Computed values

TASK run on Se vacancy with added N near the interface of amorphous HfO2 on monolayer WSe2, 1L-WSe2 side of interface 1, defect-interface separation 1.6 Å (remark: one site in one model; shallow levels aren't counted) finished: lowest-energy charge state when the Fermi level lies at the monolayer WSe2 valence-band edge = 0.00 e, thermodynamically stable charge state q at EF = Ec of monolayer WSe2 = -1 e